{"formula": "Sb4S3Se3", "sg": "P2_1/m, #11", "case": "(001) plane strained biaxially by -0.5%", "xc": "r²SCAN+D3(BJ)", "longest Sb bond length in the first coordination shell [Å]": 3.466, "strain component in the direction normal to (001) [%]": 0.489}
{"formula": "Ti2NbHfSi4", "sg": "Pmmm, #47", "case": "external pressure of 2.5 GPa", "xc": "RPBE", "density of states within about 0.2 eV of the Fermi energy [states/eV per atom]": 0.558}